| formula | symmetry | theory | C44 [GPa] | VRH Poisson's ratio | longitudinal wave velocity of the polycrystalline aggregate [km s⁻¹] | S-wave velocity of the polycrystalline material [km s⁻¹] | elastic-constant Debye temperature T_D [K] |
|---|---|---|---|---|---|---|---|
| MoSi2-type FeAl2 | I4/mmm | PBEsol | 172.8 | 0.203 | 7.992 | 4.881 | 691.9 |